Simulation summary

Crystal, Symmetry, Functional, Remark, Result, measured
Si (110)–MoSi2 interface, -, r²SCAN with HSE06 band edges, -, n-type SBH 0.549 eV; p-type SBH 0.570 eV, "MoSi2 on Si: Schottky barrier for electrons = 0.55 eV, Schottky barrier for holes = 0.55 eV (p-type Si)"
hexagonal Sc3Hf3BeGe2, "P-62m, hexagonal", PBEsol, -, E_f -0.43 eV/atom, -
"P4/mmm MnGa (001)/Pm-3m KTaO3 (110) interface, lattice match 2", -, r²SCAN+rVV10, this method failed a lab check: work of separation, ideal work of separation (W_sep) 1.49 J m-2, -
I-42m Cu2CdGeSe4 (001)/Pm-3m ScF3 (100) interface, -, r²SCAN+rVV10, -, ideal work of separation (W_sep) 0.374 J m-2; minimum distance across the interface d_min 2.29 Å; interface dipole (ID) -0.191 eV, -